1. HfSn2S2Se4 in Cm: PBE+rVV10L (remark: doubtful) m_h* (harmonic average over directions) 0.320 m0
2. tetragonal HfCuGe(0 0 1) slab in No. 139, film 13.3 angstroms in thickness: DFT (PBEsol) mean NN distance 2.597 Å, distance between the top and bottom atomic planes of the slab 10.81 Å, shortest interatomic distance 2.527 Å